Computed values

crystal  symmetry  method  result
Ca4 Ni1  Pm-3m, No. 221  DFT (r2SCAN)  nearest neighbours (Ca–Ni) 2.79 Å; nearest neighbours (Ca–Ca) 3.94 Å
Au1 In1 Pd1 Zn1  F-43m, No. 216  DFT (r2SCAN)  nearest neighbours (Au–Zn) 2.79 Å; nearest neighbours (Pd–In) 2.79 Å; nearest neighbours (Pd–Zn) 2.79 Å
C1 Pt1 Ti3  Cmcm, No. 63  DFT (r2SCAN)  nearest neighbours (Ti–C) 2.11 Å; nearest neighbours (Ti–Pt) 2.65 Å
KAgNi2F6  P4/mmm  r²SCAN+U  nearest neighbours (Ni–F) 1.97 Å; nearest neighbours (Ag–F) 2.78 Å; nearest neighbours (K–F) 2.81 Å